Simulation summary

Compound & System & Method & Remark & Average lateral strain [%] \\
\hline
4H-SrMnO$_3$ & under uniaxial strain of +1.6% in the [1$\bar{1}$00] direction & GGA-PBEsol & not the ground state & -0.370 \\